Calculated properties

Q: What does r2SCAN give for an Er dopant on a Ba site in rhombohedral barium titanate?
A: The Bader charge of the Er atom (defect charge +1) is 2.23 e.

Q: What does ωB97M-V/C-PCM//B3LYP-D4 give for the Hf-O cleavage reaction in the wet etch of Hf silicate by aqueous HF$_2$⁻ (model cluster HfF$_3$-OSi(OH)$_3$) (3 further explicit waters, etchant at 1 mol/L, a path on which the metal first binds the new group) (remark: this method missed its lab check; the metal has fewer neighbors than in many solids, so may react far more easily than its film; the metal may hold too few waters; ωB97M-V's barriers on metals are below measured ones; forms with a further bridge, which can be much lower, were left out)?
A: The Gibbs energy barrier at 25 °C (largest rise from the reactants or any minimum reached first) is 40.4 kJ/mol and the log10 of the Eyring rate per bond in s⁻¹ (25 °C, 1 mol/L of etchant) is 5.7.

Task: estimate the r2SCAN+rVV10//rev-vdW-DF2 result for the reaction HCOOH* → HCO* + OH* on Ru(0001) precovered with 2.9 tmm per nm² (1.02 nm² cell, tmm: trimethylenemethane) (remark: not checked against measurements; an adsorbed state may be short-lived).
Answer: reaction energy (each species adsorbed separately) -0.27 eV

Task: estimate the DD-PBE0 on HSE06 geometries result for interstitial O paired with interstitial O in ferroelectric orthorhombic hafnium oxide (charge -1, spin 1/2, about C1 symmetry, nucleus: Hf with 8 O at 2.03 to 2.29 Å, 4.29 Å from the atom with the most spin) (remark: this charge is never the stable one; the electron may be partly the host's own).
Answer: net spin on the atom (in its Voronoi cell) 0.017 electrons

Task: estimate the r2SCAN ΔSCF on r2SCAN+rVV10 geometries result for a surface O atom (bonded to H and 2 La, and to C of the adsorbate; 0.3 Å above the adsorbate-free surface's top heavy atom) beside intact adsorbed acetic acid on hydroxylated hexagonal La2O3(0001), with 10.0 OH per nm² (coverage 0.83 per nm²) (remark: its lab check passed, but had no case like this; one of several forms of this termination; the surface is metastable, as it has a lower form; at best metastable, as a reacted form is lower; a bond of the surface opens; a little less sure, as it converged slowly).
Answer: core-level O 1s binding energy (from the vacuum level of the adsorbate-free surface, calibrated to one measured line) 536.10 eV

Task: estimate the LAK on r2SCAN geometries result for GaAlAs$_2$ (space group P-4m2) with 12.5% of the Ga atoms replaced by Be (1.4×10²¹ cm⁻³) (ordered alloy, periodic array of neutral dopants, at the undoped r2SCAN lattice, no spin-orbit coupling) (remark: not checked against measurements).
Answer: energy of the conduction valley at Γ relative to the band edge (undoped host) 0.142 eV, change on doping in the energy of the conduction valley at Γ relative to the band edge -0.016 eV, energy of the conduction valley at 0.94 of the way from Γ to M relative to the band edge (undoped host) 0.247 eV and change on doping in the energy of the conduction valley at 0.94 of the way from Γ to M relative to the band edge -0.038 eV

Task: estimate the HSE06 result for a Si vacancy near the SiO$_2$/Si$_{0.75}$Ge$_{0.25}$(110) interface (Si$_{0.75}$Ge$_{0.25}$ strained to Si) (2.9 Å into the Si0.75Ge0.25 from interface 1, at a site bonded to 2 Ge + 2 Si) (remark: one site in one model; includes a wider rearrangement of the stack; its rebonding leaves an atom further out short of a bond; not converged with the cell's size; this method missed its lab check; includes rebonding).
Answer: mass-weighted displacement ΔQ between the charge states (0/-2) 15.3 amu^½ Å

Q: What does PBEsol on r2SCAN+rVV10 geometries give for a Pca2_1 ZrO$_2$ (100) slab in vacuum (6 cation layers) (polar axis c, 1×2 cell, bare, doped with 2 Sm for Zr and 1 O vacancy per 51 Å² cell, dopants in the outermost cation layer) (remark: not checked against measurements; the doped film is only metastable)?
A: The solution energy (taking up bixbyite Sm2O3 and giving off monoclinic ZrO2) is 0.007 eV per Sm and the change on doping in the vacuum-level step (face near the dopants minus far face) is -1.34 eV.

Task: estimate the RPBE//rev-vdW-DF2 result for SiH3 adsorbed on Si-terminated tetragonal WSi2(112) precovered with 14.5 Si per nm² (1.24 nm² cell) (remark: the same calculation in rev-vdW-DF2 missed its lab check on clean surfaces; the surface itself rearranges; the search may have missed a lower arrangement of the layer).
Answer: formation energy (against SiH4(g) and H2(g)) -0.69 eV

Task: estimate the ωB97M-V/SMD//B3LYP-D4 with no outer waters and a literature proton hydration energy result for the loss of H⁺ and H$_2$O from the neutral complex [Ta(C$_6$H$_4$O$_2$)$_2$(OH)(H$_2$O)$_2$] to form [Ta(C$_6$H$_4$O$_2$)$_2$(OH)$_2$]⁻ in water (ligand, in any protonation state: catecholate) (remark: this method missed its lab check; the method's mean absolute error on like measurements is 4.1 log units).
Answer: pKa at 25 °C -4.7 and standard Gibbs energy of reaction at 25 °C -27.0 kJ/mol

Q: What does rev-vdW-DF2 with spin-orbit coupling give for a parallel bilayer of CdI$_2$-type ZnBr$_2$ on ZrSe$_2$, strained to a common lattice, AbC BcA stacked (sites lettered from the bottom, anions in capitals, strained to a common lattice) (remark: not checked against measurements)?
A: The valence band maximum relative to the vacuum above (at Γ) is -5.496 eV, the share of the valence band maximum on layer 1 from the bottom is 100 %, the share of the valence band maximum on layer 2 from the bottom is 0.00 %, the conduction band minimum relative to the vacuum above (at M) is -5.285 eV, the share of the conduction band minimum on layer 1 from the bottom is 99 % and the share of the conduction band minimum on layer 2 from the bottom is 1 %.

Task: estimate the r2SCAN result for an O atom (bonded to 1 In and 2 Ga; 2.95 Å from the defect) at an O vacancy holding one H (charge -1; as H on metal; the missing O was bonded to 1 In, 1 Ga and 1 Zn; nearest metals Ga at 1.5 Å, In at 1.8 Å, Zn at 2.3 Å, In at 3.4 Å and Ga at 3.6 Å) in a-In–Ga–Zn–O with cation ratio In:Ga:Zn = 1:4:1 (remark: not checked against measurements; a learned potential made the glass; metals trap two of the electrons, and in HSE06 such forms are almost never as stable as charge +1; without the cell's charged background, about 0.2 eV higher per unit of positive charge; with the core hole its sign may differ).
Answer: initial-state O 1s binding-energy shift (relative to its element's mean in the defect-free film) -0.22 eV and initial-state O 1s binding-energy shift (relative to the same atom without the defect) -0.25 eV

Q: What does r2SCAN ΔSCF on r2SCAN+rVV10 geometries give for a Ti atom (in Cl3Ti; bonded to 3 Cl, and to O of the surface) of the adsorbed product of the step O-H* + TiCl4 → O-TiCl3* + HCl on am-Al$_2$O$_3$ with a surface OH concentration of 7.2 per nm² (coverage 0.90 per nm²) (remark: not checked against measurements; one small patch, and a learned potential made the glass; the surface is metastable, as it has a lower form; the product may have lower forms; less sure, as electrons probably drifted into a level that the hole pulls down; less sure for a transition metal in a compound)?
A: The core-level Ti 2p3/2 binding-energy shift (relative to Ti bonded to 4 Cl in gaseous TiCl4) is -2.04 eV and the final-state (screening) part of the Ti 2p3/2 shift (relative to Ti bonded to 4 Cl in gaseous TiCl4) is -0.72 eV.

Q: What does PBEsol + non-self-consistent spin-orbit coupling on rescaled r2SCAN geometries give for a freestanding (001) thin film (t = 1.88 nm) of orthorhombic iridium monosilicide (Pnma) (24 atomic layers, both faces Si-terminated and cut 0.89 Å above the next Ir layer, 300 K, current along [010]) (remark: not checked against measurements)?
A: The ballistic conductance per width (Fermi level shifted by -0.2 eV) is 12.1 G₀/nm, the ballistic conductance per width (Fermi level shifted by -0.1 eV) is 14.4 G₀/nm, the ballistic conductance per width (Fermi level shifted by +0.1 eV) is 15.5 G₀/nm and the ballistic conductance per width (Fermi level shifted by +0.2 eV) is 15.6 G₀/nm.

Task: estimate the r2SCAN+rVV10 result for P42/nmc tetragonal Hf$_{0.5}$Zr$_{0.5}$O$_2$ containing 12.5% titanium on the metal sites (clamped to the polar phase's (111) plane at +2% biaxial strain, in its own lowest orientation, one quasi-random Hf14Zr14Ti4O64 cell) (remark: not checked against measurements; the tetragonal cell is distorted, and is tetragonal only on average).
Answer: mean optical permittivity 5.01

Q: What does PBEsol on HSE06 geometries give for a Ge dopant on an Al site paired with a Si dopant on an Al site in w-aluminum nitride (charge -1, spin 1/2, about Cs symmetry, nucleus: Al with 4 N at 1.83 to 1.95 Å, 3.24 Å from the atom with the most spin, mean of 2 alike) (remark: this charge is never the stable one; the isotropic part lacks core polarization)?
A: The isotropic ²⁷Al hyperfine coupling a is 10.6 MHz and the axial ²⁷Al hyperfine coupling b (A∥ = a + 2b) is 0.65 MHz.

Q: What does LC-ωPBE-D3(BJ)/SMD//B3LYP-D4 give for Si–Ge bond cleavage in SiF$_3$-Ge(SiH$_3$)$_3$ (a cluster model of SiGe) by F⁻ in aqueous solution (3 further explicit waters, etchant at 1 mol/L, associative path) (remark: this method missed its lab check; the change with temperature is unreliable; rough, as its top isn't a saddle; ωB97M-V's barriers for Ge and SiGe are far above those from measured etch rates)?
A: The log10 of the Eyring rate per bond in s⁻¹ (80 °C, 1 mol/L of etchant) is 6.7.

Q: What does transition-state theory on HSE06-D3(BJ)//r2SCAN+rVV10 give for the etch step (*C)Si(OH)3 + H2O(g) → *CH + Si(OH)4(g) (H2O breaking the last Si-C back bond; once the site has reacted with 2 H2O) on H-covered 4H-SiC(0001) with one adatom bound to each topmost Si (0.98 nm² cell) (remark: r2SCAN+rVV10 missed its lab check on barriers; on the hexagonally stacked one of this polytype's two terraces)?
A: The log10 of the rate of crossing the barrier in s⁻¹ (from the gas at 1 Torr, per free site, 25 °C) is -18.3, the log10 of the rate of crossing the barrier in s⁻¹ (from the gas at 1 Torr, per free site, 250 °C) is -9.5, the log10 of the rate of crossing the barrier in s⁻¹ (from the gas at 1 Torr, per free site, 600 °C) is -4.8, the log10 of the rate constant of crossing the barrier in s⁻¹ (from the adsorbed state, 25 °C) is -15.7, the log10 of the rate constant of crossing the barrier in s⁻¹ (from the adsorbed state, 250 °C) is -3.7 and the log10 of the rate constant of crossing the barrier in s⁻¹ (from the adsorbed state, 600 °C) is 2.7.

Q: What does DD-PBE0 on HSE06 geometries give for a Pd dopant on a Ga site in zinc blende gallium phosphide (F-43m) (charge 0, spin 3/2, about Td symmetry, nucleus: Ga with 4 P at 2.36 Å, 7.7 Å from the atom with the most spin, mean of 12 alike) (remark: the ground state is unsure; the isotropic part lacks core polarization)?
A: The isotropic ⁶⁹Ga hyperfine coupling a is 3.84 MHz and the axial ⁶⁹Ga hyperfine coupling b (A∥ = a + 2b) is 0.54 MHz.

Q: What does ωB97X-D3(BJ) give for Br + SiHCl$_3$ → HBr + SiCl$_3$ (abstraction, gas phase)?
A: The reaction entropy at 298 K and 1 bar is 29.2 J/(mol K) and the zero-point contribution to the reaction enthalpy is -8.2 kJ/mol.

Task: estimate the r2SCAN result for a Ga atom (bonded to 4 O; to 5 O without the defect; 2.83 Å from the defect) at an O vacancy holding one H (charge +1; as H on metal; the missing O was bonded to 1 In and 2 Ga; nearest metals Ga at 1.6 Å, In at 2.2 Å, Ga at 2.8 Å, In at 3.4 Å and Ga at 3.6 Å) in amorphous indium gallium oxide with an atomic In:Ga ratio of 1:1 (remark: such values missed their lab check; a learned potential made the glass; includes a lasting rearrangement of the glass).
Answer: quadrupole coupling C_Q of ⁷¹Ga 11.2 MHz and field-gradient asymmetry η 0.49

Q: What does PBE0-D3(BJ)//ωB97X-D3(BJ) give for the gas-phase dissociative ionization e⁻ + GaMe(NMe2)2 → GaMe(NMe2) + NMe2⁺ (rearranged) + 2 e⁻ (remark: not checked against measurements)?
A: The thermochemical threshold energy at 0 K is 8.93 eV.

Task: estimate the PBEsol on HSE06 geometries result for W on Hf's site next to a vacancy of O in HfZrO4 (Pc) (polar orthorhombic phase, Hf and Zr in alternate (001) planes, charge 0, spin 1, on the O site with 2 Hf and 2 Zr at a mean 2.19 Å, about C1 symmetry, nucleus: Zr with 7 O at 2.04 to 2.29 Å, 3.46 Å from the atom with the most spin).
Answer: net spin on the atom (in its Voronoi cell) 0.011 electrons

Q: What does RPBE on r2SCAN geometries give for vacancy-mediated migration of Mg in hexagonal zirconium (P6$_3$/mmc) (on Zr's site, paired with a vacancy of Zr) (remark: the same calculation in r2SCAN missed its lab check on differences between solutes)?
A: The activation energy of diffusion with equilibrium vacancies is 2.75 eV and the activation energy of diffusion at a fixed vacancy concentration is 0.69 eV.